First-principles data

La2Ni4IrGe3 in P-4m2
functional: r2SCAN
stiffness matrix element C11: 177 GPa
stiffness matrix element C12: 69.2 GPa
stiffness matrix element C13: 114 GPa
stiffness matrix element C33: 168 GPa
stiffness matrix element C44: 49.2 GPa
stiffness matrix element C66: 31.8 GPa

NaBaVF6 in P312
functional: r2SCAN+U
stiffness matrix element C11: 74.2 GPa
stiffness matrix element C12: 42.7 GPa
stiffness matrix element C13: 41.9 GPa
stiffness matrix element C33: 65.6 GPa
stiffness matrix element C44: 31.4 GPa
stiffness matrix element C15: 10.3 GPa

In3Ga4Sn2 in P-1
functional: r2SCAN
stiffness matrix element C11: 58.8 GPa
stiffness matrix element C12: 40.7 GPa
stiffness matrix element C13: 51.7 GPa
stiffness matrix element C22: 60.1 GPa
stiffness matrix element C23: 32.2 GPa
stiffness matrix element C33: 56.7 GPa

V9Ir in C2/m
functional: r2SCAN
stiffness matrix element C44: 78.9 GPa
stiffness matrix element C55: 50.8 GPa
stiffness matrix element C66: 44.2 GPa
stiffness matrix element C15: -24.7 GPa
stiffness matrix element C25: 14.6 GPa
stiffness matrix element C35: 7.7 GPa

CrAl3Ca4SiBO14 in #1
functional: r2SCAN+U
stiffness matrix element C11: 177 GPa
stiffness matrix element C12: 64.2 GPa
stiffness matrix element C13: 61.0 GPa
stiffness matrix element C22: 199 GPa
stiffness matrix element C23: 84.7 GPa
stiffness matrix element C33: 200 GPa

Ni6TiGe in #123
functional: r2SCAN
stiffness matrix element C11: 307 GPa
stiffness matrix element C12: 166 GPa
stiffness matrix element C13: 172 GPa
stiffness matrix element C33: 296 GPa
stiffness matrix element C44: 134 GPa
stiffness matrix element C66: 127 GPa

Sc6Ge2Se3S in #12
functional: r2SCAN
stiffness matrix element C44: 79.4 GPa
stiffness matrix element C55: 51.5 GPa
stiffness matrix element C66: 47.5 GPa
stiffness matrix element C15: 14.8 GPa
stiffness matrix element C25: -7.6 GPa
stiffness matrix element C35: -6.8 GPa

CuLa2SbS5 in #46
functional: r2SCAN
stiffness matrix element C44: 34.9 GPa
stiffness matrix element C55: 42.1 GPa
stiffness matrix element C66: 46.2 GPa

Ca2AuSi2 in C2/m
functional: r2SCAN
stiffness matrix element C11: 87.6 GPa
stiffness matrix element C12: 43.4 GPa
stiffness matrix element C13: 14.0 GPa
stiffness matrix element C22: 143 GPa
stiffness matrix element C23: 44.4 GPa
stiffness matrix element C33: 96.4 GPa

CuZnW2O8 in P1
functional: r2SCAN
stiffness matrix element C45: 3.0 GPa
stiffness matrix element C46: 1.1 GPa
stiffness matrix element C56: 3.1 GPa

C3H5AgOS2 in #14
functional: r2SCAN+rVV10
stiffness matrix element C46: -1.2 GPa

Dy2O2(CN2) in P-3m1
functional: r2SCAN
stiffness matrix element C11: 200 GPa
stiffness matrix element C12: 98.0 GPa
stiffness matrix element C13: 92.4 GPa
stiffness matrix element C33: 254 GPa
stiffness matrix element C44: 9.0 GPa
stiffness matrix element C14: -3.4 GPa